First-principles data

Within revPBE, Ga3PAs2 (P63mc) (remark: doubtful: it includes the strain energy of another functional's geometry) is found to have a heat of formation of -0.33 eV/atom.
V2Zn2BaO8 (P-3m1) was studied in PBE+U, where its heat of formation equals -2.39 eV/atom.